Simulation summary

LiBaSrO6At (F-43m) by PBEsol -> bulk elastic modulus 85 GPa